Computed values

Crystal & Symmetry & Method & Remark & Energy relative to the composition-weighted average of Ba$_3$V$_2$O$_8$ and Sr$_3$V$_2$O$_8$ in their R-3m forms [meV/atom] \\
\hline
Ba$_2$O$_8$SrV$_2$ & R-3m, rhombohedral & OFR2 & doubtful: the cell and its end members may not have kept one structure & 15.41 \\
BaO$_8$Sr$_2$V$_2$ & R3m, rhombohedral & HSE06 hybrid DFT & doubtful: the cell and its end members may not have kept one structure & 16.13 \\